[DFT (r2SCAN)] TiO2 in I41/amd, #141, anatase, pulled along [001] with all other stresses relaxed to zero (remark: past the first instability in r2SCAN): frequency of the softest non-translational phonon mode in a small supercell under 17.5% tensile strain (negative values denote imaginary modes) = -2.83 THz, frequency of the softest non-translational phonon mode in a small supercell under 20% tensile strain (negative values denote imaginary modes) = -4.46 THz
[DFT (r2SCAN)] PtAl2 in Fm-3m, #225, CaF2-type, (111) biaxial tension, equal in-plane strains, zero out-of-plane normal stress: frequency of the softest non-translational phonon mode in a small supercell under 6% biaxial strain (negative values denote imaginary modes) = 0.66 THz